Computed values

According to r²SCAN, triclinic C7H10B2O5 (P-1) has a r2SCAN band gap without spin-orbit coupling of 3.86 eV.